DFT results

| formula | space group | method | DOS near EF (about ±0.2 eV) [states/eV per atom] |
|---|---|---|---|
| SnGaAu2Sr | Imm2 | OFR2 | 0.454 |